Computed values

Formula & Symmetry & Method & Result \\
\hline
monoclinic RaCo₂(PO₄)₂·H₂O & C2, monoclinic & r²SCAN+U & per-atom electron population of the occupied O(2p) states 5.1; O 2p-band center vs. VBM (occupied states) -3.44 eV \\
tetragonal Ir₉NiMn₂ & P4/mmm, tetragonal & DFT (r2SCAN) & partial DOS of Mn 3d states at EF per eV and Mn atom 0.60; partial DOS of Ni 3d states at EF per eV and Ni atom 0.59; partial DOS of Ir 5d states at EF per eV and Ir atom 0.91 \\